* La3AlC3 [Pmma]: r²SCAN+rVV10 mean atomic volume 22 A^3/atom
* Bi24O37 [#1]: r2SCAN magnetic moment per atom 0.0 μB/atom
* LiAsTeO6 [R3]: r2SCAN elongation of the Wulff shape 1, area fraction of the dominant facet family in the Wulff shape 36 %
* BaAg2SiSe4 [I-42m], face: (0 0 1): r²SCAN+rVV10 area fraction of {001} facets in the Wulff shape 23 %
* W3TaN6 [#193]: r2SCAN magnetic moment per atom 0.0 μB/atom
* Bi3SbTeSe3S4 [#8]: vdW-DF-cx E_exf per unit area 31.7 meV Å⁻²
* InRbTe2 [#15]: r²SCAN+rVV10 mean atomic volume 41 A^3/atom
* pseudobrookite TiSc2O5, spin-paired calculation: r2SCAN E_form -3.7 eV per atom
* Ca3TeO6 [R-3]: PBEsol G-modulus 49 GPa, Young's modulus 128 GPa
* AlHI2 [#4]: r²SCAN+rVV10 mean atomic volume 33 A^3/atom
* half-Heusler MgCuSb [F-43m]: r2SCAN D_calc 5.89 g/cc, decomposition energy (negative if stable) -52 meV per atom, E_coh 3.05 eV per atom, density of states at the Fermi energy 0.11 per eV per atom
* Al5CuTi2 [#123]: r2SCAN G-modulus 90 GPa, Young's modulus 216 GPa
* Ta17Se3S4 [#12]: r²SCAN+rVV10 E_form -0.5 eV per atom
* MnHfN2 [Pna21]: HSE06 calculated band gap Eg 2.5 eV
* AlCoFeTi [#216]: r²SCAN+rVV10 magnetic moment per atom 0.0 μB/atom
* Cu2LaSi [#194], (10-13) facet: r2SCAN γ_surf 1.2 J/m^2
* NiAsS [P213]: r2SCAN D_calc 5.97 g/cc, decomposition energy (negative if stable) -22 meV per atom, E_coh 3.86 eV per atom, density of states at the Fermi energy 0.49 per eV per atom; vs lab value: density = 5.964 g/cm³ (gersdorffite, 299 K, X-ray diffraction)
* ZnHg2MgTe4 [#121]: r²SCAN+rVV10 E_form -0.5 eV per atom
* SnSiO3 [#13]: r2SCAN D_calc 4.35 g/cc, E_coh 5.63 eV per atom
* Ir5FeCa2B2 [#127]: r2SCAN E_form -0.5 eV per atom
* PaTh3C4 [#123]: r²SCAN+rVV10 magnetic moment per atom 0.0 μB/atom
* Pt8Ru8Sc15Si [#216]: r2SCAN E_form -1.0 eV per atom
* Al2Cd2LiNaF12 [#150]: r²SCAN+rVV10 E_form -3.3 eV per atom
* Hf2MnPb2 [I4/mmm]: r2SCAN magnetic moment per atom 0.5 μB/atom